Calculated properties

Formula & Space group & Case & Functional & Remark & Result \\
\hline
low-density a-InGaZnO$_4$ (ρ = 5.24 g/cm³) & - & O atom (bonded to 1 In, 1 Ga and 1 Zn; 3.90 Å from the defect) at interstitial H (charge +1; as a hydroxyl; nearest metals In at 2.8 Å, Zn at 2.9 Å, In at 3.0 Å, Zn at 3.0 Å and In at 3.1 Å) & HSE06 on r²SCAN geometries & such values missed their lab check; a learned potential made the glass; includes a lasting rearrangement of the glass & NQCC C_Q for ¹⁷O 6.16 MHz \\
vacuum-separated HfO$_2$ (111) slab containing 5 cation planes and constructed from the non-centrosymmetric orthorhombic structure (space group Pca2_1) & - & polar axis c, 1×2 cell, with 1 × (OH⁻ added on the positive face and H⁺ added on the negative face) per 90 Å² cell & LDA on r²SCAN+rVV10 geometries & not checked against measurements & polymorph energy of the bulk from which the slab was cut, measured from the monoclinic (P21/c) bulk 48.6 meV per cation \\
hydrogen-passivated Si$_{0.5}$Ge$_{0.5}$(100)-(2×1) surface with a single H on every dimer atom & - & aniline adsorbed, 1.22 nm² cell, gas at 10 Pa & transition-state theory on HSE06-D3(BJ)//r²SCAN+rVV10 & not checked against measurements; one random arrangement of the alloy & log10(equilibrium coverage) of the molecularly adsorbed species at 250 °C, as a fraction of sites and with reactions neglected -7.9 \\
cubic GaAs (gallium(III) arsenide) & F$\bar{4}$3m & shear displacement of 1/2[110] across the (001) slip plane, between atomic planes 1.42 Å apart & LDA on r²SCAN geometries & not checked against measurements & unstable stacking energy, atoms relaxed only perpendicular to the fault plane 1985 mJ/m² \\
C-type yttrium(III) oxide & - & H-O pair (H$_{i}$–O$_{i}$), charge +1 & r²SCAN & - & Bader atomic charge at a single O site (distance to defect centre: 2.8 Å) -1.47 e; Bader atomic charge at a single Y site (distance to defect centre: 2.9 Å) 2.19 e; Bader atomic charge at a single Y site (distance to defect centre: 3.3 Å) 2.21 e; Bader atomic charge at a single Y site (distance to defect centre: 3.4 Å) 2.19 e; Bader atomic charge at a single Y site (distance to defect centre: 3.7 Å) 2.20 e; Bader atomic charge at a single Y site (distance to defect centre: 3.8 Å) 2.21 e \\
hexagonal InTaSe$_2$ & P$\bar{6}$m2 & r2SCAN structure & r²SCAN + Boltzmann transport with a constant relaxation time & this method missed its lab check on Hall coefficients for a constant mean free path; the lattice has imaginary phonons at 295 K in one or more functionals; a component's sign depends on the scattering that is assumed & low-field ordinary Hall constant at 295 K for a field applied along the a direction (positive if hole-like) 3.53 ×10⁻¹⁰ m³/C; 295 K low-field ordinary Hall coefficient (B along c, electrons negative, holes positive) -3.15 ×10⁻¹⁰ m³/C; directional mean of the ordinary Hall coefficient for ω$_{cτ}$ ≪ 1 at 295 K (R$_H$ < 0 for electrons) 1.31 ×10⁻¹⁰ m³/C \\
I atom transfer from adsorbed SiCl$_2$I$_2$ to the Si-terminated Mo$_3$Si(110) surface, leaving SiCl$_2$I* & - & - & harmonic transition-state theory on RPBE//rev-vdW-DF2 & the barrier may be too low, as DFT didn't follow the whole path; the saddle is mainly another motion than the bond's breaking & log10(k$_f$/s⁻¹) at 200 °C 10.7; log10(k$_f$/s⁻¹) at 300 °C 11.1; log10(k$_f$/s⁻¹) at 400 °C 11.3; log₁₀(k_−1/s⁻¹), reverse step, per site with θ = 1 for each reacting adsorbate, T = 300 °C 5.7; base-10 logarithm of the reactive sticking coefficient at 300 °C -1.6 \\
MoCp2 adsorbed on Mo/N-terminated β-Mo2N(001) & - & - & rev-vdW-DF2 & - & nearest-neighbour Mo_ads–N_surf distance 2.07 Å; d$_{min}$(Mo_ads-Mo_surf) 2.67 Å; nearest-neighbour C_ads–Mo_surf distance 2.26 Å; nearest-neighbour H_ads–Mo_surf distance 2.06 Å; largest Mo-C bond length inside the adsorbate 2.37 Å; longest C–C bond in the adsorbed species 1.48 Å \\
gaseous Hf(O)H & - & name: hydridooxohafnium & binary-encounter-Bethe (BEB) theory on Hartree-Fock orbitals with an ωB97M-V threshold & not checked against measurements; Hartree-Fock's electronic state may differ from DFT's & 8 eV total electron ionisation (EI) cross-section 0.113 Å²; 10 eV total electron ionisation (EI) cross-section 0.527 Å²; 12 eV total electron ionisation (EI) cross-section 0.916 Å²; 15 eV total electron ionisation (EI) cross-section 2.06 Å²; 20 eV total electron ionisation (EI) cross-section 3.68 Å²; 30 eV total electron ionisation (EI) cross-section 5.45 Å² \\
gas-phase dissociation ZnMe2(py) → ZnMe(py) + CH3 & - & py: pyridine & r²SCAN-D4//ωB97X-D3(BJ) & not checked against measurements & ΔE$_{diss}$(0 K) 2.70 eV \\
zincblende silicon carbide & - & interstitial B atom, charge +3, no free-carrier scattering, 1e20 defects/cm³ & r²SCAN + T-matrix and Boltzmann transport & this method missed its lab check on dopants that give free carriers; the defect's scattering is probably a little low; may not be converged in the phonon mesh & phonon thermal conductivity degradation (T = 300 K) 32 %; increase in inverse thermal conductivity at room temperature 0.94 m K/kW \\
amorphous SiO2 with 4.1 OH per nm², carrying the product of O-H* + Mo(cht)(CO)3 → O-Mo(CO)3(cht·H)* & - & reaction Mo(CO)3(cht·H)* + H2 → MoH(CO)3(cht·H)* + H* (with that H on an atom that held the fragment), 1.45 nm² cell & r²SCAN+rVV10 & a product has no bond to the surface, and might desorb; one patch of a glass that a learned potential made; other bonds change too; the reference surface relaxed to a lower form; the slab has a lower form & length of the H-O bond created by the reaction, measured in the product 0.98 Å; length of the Mo-H bond created by the reaction, measured in the product 1.72 Å \\
the gas-phase dissociative ionization e⁻ + GeMe2(OMe)2 → GeMe(OMe)2⁺ + CH3 + 2 e⁻ & - & - & B2GP-PLYP-D3(BJ)//ωB97X-D3(BJ) & not checked against measurements & 0 K thermochemical limit for the reaction 9.92 eV \\
two-atom system of uncharged Se and Tl in free space & - & lowest electronic state found, relative to the separate atoms & scalar-relativistic LDA & not checked against measurements & interatomic potential energy U(r) at r = 0.35 Å 9426.6 eV; interatomic potential energy U(r) at r = 0.4 Å 6506.5 eV; interatomic potential energy U(r) at r = 0.45 Å 4592.9 eV; interatomic potential energy U(r) at r = 0.5 Å 3269.6 eV; interatomic potential energy U(r) at r = 0.6 Å 1742.0 eV; interatomic potential energy U(r) at r = 0.7 Å 1004.7 eV \\
CH$_3$CH* + O* → CH$_2$CH* + OH* on Ni(111) & - & - & harmonic transition-state theory on optB88-vdW//rev-vdW-DF2 & the same calculation in rev-vdW-DF2 missed its lab check on barriers & base-10 logarithm of the per-site forward rate constant in s⁻¹ at 200 °C and unit coverages 0.3; base-10 logarithm of the per-site forward rate constant in s⁻¹ at 300 °C and unit coverages 2.5; base-10 logarithm of the per-site forward rate constant in s⁻¹ at 400 °C and unit coverages 4.0; log₁₀(k_−1/s⁻¹), reverse step, per site with θ = 1 for each reacting adsorbate, T = 300 °C 4.1 \\
an O vacancy with added 2 F near the interface of amorphous Al2O3 on amorphous InGaZnO4 & - & 0.4 Å into the amorphous Al2O3 from interface 2 & r²SCAN & one site in one model; includes a wider rearrangement of the stack; an unsure charge correction; a lower structure may be missing; not checked against measurements & binding energy of 2 F relative to free atoms (positive = bound), with the Fermi level at the valence band maximum of amorphous InGaZnO$_4$ 6.53 eV; E$_b$ relative to 2 free F atoms (positive if bound), E$_F$ at midgap of a-InGaZnO$_4$ 8.04 eV; energy released on binding 2 free F atoms, for E$_F$ = E$_{CBM}$ of amorphous InGaZnO$_4$ 9.55 eV \\
the gas-phase dissociative ionization e⁻ + LuI2 → LuI⁺ + I + 2 e⁻ & - & - & r²SCAN-D4//ωB97X-D3(BJ) & not checked against measurements & 0 K thermochemical limit for the reaction 10.15 eV \\
clean Ru(0001) & - & reaction HfCl4 → HfCl3* + Cl* at a full inhibitor layer of HCOOH (bound by HCOOH → CHO2* + ½ H2; 7.6 per nm²), 1.57 nm² cell & optB88-vdW//r²SCAN+rVV10 & not checked against measurements; the inhibitors move aside, over an unknown barrier & adsorbed-product state energy with respect to the isolated reactants -0.37 eV \\
MoO(OH)/Mo(110) adsorption system & - & - & rev-vdW-DF2 & - & sum of net atomic Bader charges over the adsorbate -1.13 e; work function shift on adsorption at 1 adsorbate per 1.12 nm² -0.44 eV; wavenumber of the stiffest harmonic adsorbate mode 3642 cm^-1 \\
sapphire (aluminium oxide) & - & Si-H pair (Si$_{Al}$–H$_{i}$), charge -1, spin 1/2, about C3 symmetry, nucleus: Al with 6 O at 1.84 to 1.98 Å, 3.2 Å from the atom with the most spin, mean of 3 alike & HSE & the sign means little, as η is near 1 & aluminum-27 nuclear quadrupole coupling eQV_zz/h 1.99 MHz; η$_{EFG}$ 0.91 \\
gas-phase ion-pair dissociation e⁻ + RhF$_3$ → RhF$_2$⁺ + F⁻ + e⁻ & - & - & PBE0-D3(BJ)//ωB97X-D3(BJ) & not checked against measurements & 0 K thermochemical limit for the reaction 9.99 eV \\
cubic CoAl (cobalt aluminide) & Pm$\bar{3}$m & shear displacement of 1/2[1$\bar{1}$1] across the (110) slip plane, under 3% tensile strain along the plane's normal, counting the work against that constant stress & r²SCAN & not checked against measurements & unstable stacking energy, atoms relaxed only perpendicular to the fault plane 1378 mJ/m²; normalized displacement at the GSFE curve maximum, with atoms relaxed only normal to the fault plane 0.6; theoretical shear strength from the maximum slope of the γ-surface slip path, with relaxation only perpendicular to the slip plane 15.79 GPa; γ-surface energy at the full slip vector, atoms relaxed only perpendicular to the slip plane 1229 mJ/m² \\
amorphous In-Zn oxide (In:Zn = 1:3) & - & In atom (neighbours O at 2.12, 2.16, 2.21, 2.23, 2.28 and 2.28 Å; nearest metal Zn at 3.05 Å; 3.59 Å from the defect) at an O vacancy (charge +1; the missing O was bonded to 2 In and 1 Zn; nearest metals Zn at 1.8 Å, In at 2.2 Å, In at 2.3 Å, Zn at 3.2 Å and Zn at 3.3 Å) & HSE06 on r²SCAN geometries & not checked against measurements; a learned potential made the glass; it may ionize in a larger cell; this method's Ga and In couplings were 30 to 70% too small in two measured radicals; the isotropic part lacks core polarization; this form is never the stable one in HSE06 & a$_{iso}$(¹¹⁵In) 55.4 MHz; ¹¹⁵In hyperfine coupling tensor principal component (smallest in magnitude) 54.6 MHz; principal value of A(¹¹⁵In) with the second-largest magnitude 54.8 MHz; largest-magnitude eigenvalue of the In-115 hyperfine matrix 56.7 MHz \\
a single Ge adatom on bare Si(100), with buckled dimers (p(2×2)) & - & - & transition-state theory on rev-vdW-DF2 with r²SCAN+rVV10's prefactor & the same calculation in r2SCAN+rVV10 missed its lab check on barriers; probably depends on the cell's size & adatom hop rate per path along the second-easiest diffusion direction at 25 °C 0.053 s⁻¹; adatom hop rate per path along the second-easiest diffusion direction at 100 °C 39 s⁻¹; adatom hop rate per path along the second-easiest diffusion direction at 250 °C 71000 s⁻¹; adatom hop rate per path along the second-easiest diffusion direction at 400 °C 4.6e+06 s⁻¹ \\